Simulation summary

According to r2SCAN, an In atom (neighbours O at 2.11, 2.15, 2.17, 2.22, 2.27 and 2.29 Å; nearest metal In at 3.06 Å) in amorphous InGaZnO4 (quenched sample no. 8, free of defects) (remark: not checked against measurements; a learned potential made the glass) has an In 1s binding energy shift in the initial-state approximation, relative to the In mean in the pristine film of -0.12 eV.